Compound	Space group	Functional	Calculated lowest direct bandgap [eV]	Calculated Eg (with SOC) [eV]
CuHg2AsSe4	Cm	r2SCAN meta-GGA	1.08	0.97